We ran r²SCAN molecular dynamics on the recoil ejection of S2MoF3 from the surface of monolayer of MoS2, then modified (added F: 2.9 per nm²) (kick along the outward normal to the group S2MoF3 as a whole, which has 2 S-Mo bonds to the surface and whose S lies 3.93 Å below the highest atom, 1.40 nm² cell at 0 K) (remark: not checked against measurements; the threshold for a recoil of one of its atoms alone could be quite different) and found that its threshold energy for recoil ejection is 3.98 eV and its threshold recoil energy divided by the unrelaxed removal energy is 1.31.

We ran r²SCAN molecular dynamics on the recoil ejection of SiF(OH) from the surface of α-cristobalite SiO2(101) slab with F coverage 4.9 nm⁻² and 0.6 nm⁻² of additional HF (outward momentum normal to the surface imparted to the entire SiF(OH) moiety, attached via 2 Si–O bonds with its Si lying 1.47 Å beneath the topmost atom, 1.63 nm² simulation cell, 0 K) (remark: not checked against measurements; the threshold for a recoil of one of its atoms alone could be quite different) and found that its minimum recoil energy for the Si to leave as SiFO(OH) is 16.5 eV.

When the recoil ejection of Mo from the surface of initially clean Mo(110) with 4.8 F atoms added per nm² (Mo pushed directly away from the surface along its normal, 10 Mo-Mo and 2 Mo-F bonds holding it, 1.37 Å beneath the uppermost atom, 0.84 nm² cell at 0 K) is calculated with r²SCAN molecular dynamics (remark: this method missed its lab check on differences between elements' cohesive energies; it probably has to squeeze past another atom), the threshold energy for recoil ejection is 8.76 eV and the threshold recoil energy divided by the unrelaxed removal energy is 1.24.

We ran r²SCAN molecular dynamics on the recoil ejection of F from the surface of monoclinic-phase HfO2 (-111), bare prior to replacing O with 2 F (0.8 per square nanometre) (F recoil perpendicular to and away from the surface, outermost site, 3 F–Hf surface bonds, cell area 1.31 nm², 0 K) (remark: not checked against measurements; it probably comes clear as an ion, and the cost of making it neutral is counted) and found that its threshold energy for recoil ejection is 7.77 eV and its threshold recoil energy divided by the unrelaxed removal energy is 1.11.

When the recoil ejection of GeF2 from the surface of germanium (100) (clean p(2×2) asymmetric-dimer starting surface, HF uptake 6.3 nm⁻²) (whole GeF2 group kicked along the outward surface normal, 2 Ge–Ge bonds to the surface, group's Ge atom 3.38 Å below the topmost atom, 1.28 nm² cell, 0 K) is calculated with r²SCAN molecular dynamics (remark: this method missed its lab check on differences between elements' cohesive energies; the threshold for a recoil of one of its atoms alone could be quite different), the threshold energy for recoil ejection is 3.83 eV and the threshold recoil energy divided by the unrelaxed removal energy is 1.39.

We ran r²SCAN molecular dynamics on the recoil ejection of WF from the surface of initially clean W(110) with 1.2 F atoms added per nm² (kick along the outward normal to the group WF as a whole with ligands that it shared with its neighbours, which has 10 W-W and 1 F-W bonds to the surface and whose W lies 1.62 Å below the highest atom, 0.85 nm² cell at 0 K) (remark: this method missed its lab check on differences between elements' cohesive energies; the threshold for a recoil of one of its atoms alone could be quite different) and found that its threshold energy for recoil ejection is 11.1 eV and its threshold recoil energy divided by the unrelaxed removal energy is 1.08.

When the recoil ejection of H from the surface of initially clean Cu(111) with 27.3 H atoms added per nm² (H recoil perpendicular to and away from the surface, outermost site, 3 H–Cu surface bonds, cell area 0.66 nm², 0 K) is calculated with r²SCAN molecular dynamics (remark: this method missed its lab check on differences between elements' cohesive energies; may be off, as the trajectory didn't conserve energy well), the threshold energy for recoil ejection is 2.66 eV and the threshold recoil energy divided by the unrelaxed removal energy is 1.06.

We ran r²SCAN molecular dynamics on the recoil ejection of Ga from the surface of bare GaSb(110) (kick along the outward normal to the Ga atom, which has 3 Ga-Sb bonds to the surface and lies 0.77 Å below the highest atom, 1.58 nm² cell at 0 K) (remark: not checked against measurements) and found that its threshold energy for recoil ejection is 5.23 eV and its threshold recoil energy divided by the unrelaxed removal energy is 1.08.

When the recoil ejection of C from the surface of 4H-SiC(0001), with one OH on each top Si atom (C atom 2.67 Å below the topmost atom, with 4 C-Si bonds to the surface, recoil along the outward surface normal, 0.98 nm² cell, 0 K) is calculated with r²SCAN molecular dynamics (remark: not checked against measurements; it passes close to another atom), the threshold energy for recoil ejection is 20.3 eV and the threshold recoil energy divided by the unrelaxed removal energy is 1.50.

We ran r²SCAN molecular dynamics on the recoil ejection of O from the surface of rearranged form of fluorinated β-Ga2O3(010), with terminal F and bridging F (O atom 1.75 Å below the topmost atom, with 3 O-Ga bonds to the surface, recoil along the outward surface normal, 1.37 nm² cell, 0 K) (remark: not checked against measurements) and found that its threshold energy for recoil ejection is 9.41 eV and its threshold recoil energy divided by the unrelaxed removal energy is 1.18.

When the recoil ejection of O from the surface of TiN(100) with each replaced N exchanged for 2 O, 8.4 per nm², starting from the bare surface (O atom 0.21 Å below the topmost atom, with 3 O-Ti bonds to the surface, recoil along the outward surface normal, 0.71 nm² cell, 0 K) is calculated with r²SCAN molecular dynamics (remark: not checked against measurements), the threshold energy for recoil ejection is 11.1 eV and the threshold recoil energy divided by the unrelaxed removal energy is 1.21.

When the recoil ejection of N from the surface of bare VN(100) (kick along the outward normal to the N atom, which has 5 N-V bonds to the surface and lies 0.09 Å below the highest atom, 0.67 nm² cell at 0 K) is calculated with r²SCAN molecular dynamics (remark: not checked against measurements; r2SCAN probably overstates the slab's magnetism), the threshold energy for recoil ejection is 7.88 eV and the threshold recoil energy divided by the unrelaxed removal energy is 1.10.

We ran r²SCAN molecular dynamics on the recoil ejection of H from the surface of AlN(10-10) slab whose top Al atoms each carry one OH and whose top N atoms each carry one H (momentum imparted along the outward normal to the topmost atom, H, held to the surface by 1 H-O bond, 0.93 nm² surface cell at 0 K) (remark: not checked against measurements) and found that its threshold energy for recoil ejection is 6.25 eV and its threshold recoil energy divided by the unrelaxed removal energy is 1.13.

We ran r²SCAN molecular dynamics on the recoil ejection of AlCl2 from the surface of initially clean Al(100) with 18.9 Cl atoms added per nm² (outward momentum normal to the surface imparted to the entire AlCl2 moiety, attached via 2 Al–Cl bonds with its Al lying 1.30 Å beneath the topmost atom, 1.27 nm² simulation cell, 0 K) (remark: this method missed its lab check on differences between elements' cohesive energies; may be off, as the trajectory didn't conserve energy well; the threshold for a recoil of one of its atoms alone could be quite different) and found that its minimum recoil energy for the Al to leave as AlCl3 is 2.29 eV.